DFT (r2SCAN) gives PbVO3 (space group P4mm) (start: r²SCAN) a r²SCAN bandgap before the G₀W₀ correction of 1.17 eV.